Computed values

compound & system & theory & remark & thermodynamically stable charge state for E$_{F}$ at the In$_{0.5}$Ga$_{0.5}$As valence band maximum [e] & equilibrium charge state with E$_{F}$ at the conduction band edge of In$_{0.5}$Ga$_{0.5}$As [e] \\
\hline
a Ga vacancy near the interface of Al2O3 on In0.5Ga0.5As(110) & 9.1 Å into the In0.5Ga0.5As from interface 2, the lower (110) face of In0.5Ga0.5As against Al2O3, at a site bonded to 4 As & HISS & one site in one model; shallow levels aren't counted; the defect moves or rebonds away from this site & 1 & -3 \\